Computed values

Q: What does DFT (PBEsol) give for MgZnO2 [R-3m] (-1.5% biaxial strain in the (0001) plane)?
A: The static dielectric constant is 14.9.

Q: What does DFT (PBEsol) give for SnSiO₄ [Cmmm, #65] (+0.5% biaxial strain in the (001) plane)?
A: The static dielectric constant is 12.9.

Q: What does DFT (PBEsol) give for Mg3CdO4 [Pm-3m] (+2% biaxial strain in the (001) plane, other dimensions held)?
A: The static dielectric constant is 24.7.

Task: estimate the DFT (PBEsol) result for TlScS₂ [P6₃/mmc, #194] (+1% biaxial strain in the (10-10) plane).
Answer: static dielectric constant 30.1

Q: What does DFT (PBEsol) give for wurtzite BeTe (+1.5% uniaxial strain along [11-20])?
A: The static dielectric constant is 8.4.

Task: estimate the DFT (PBEsol) result for Sc4GaN5 [C2/m] (remark: doubtful).
Answer: static dielectric constant 55.1

Q: What does RPBE give for TaAlBa₂O₆ [Fm-3m, #225]?
A: The static dielectric constant is 34.1.

Task: estimate the DFT (PBEsol) result for antifluorite Na2Se [Fm-3m] (+2% biaxial strain in the (110) plane, other dimensions held).
Answer: static dielectric constant 7.6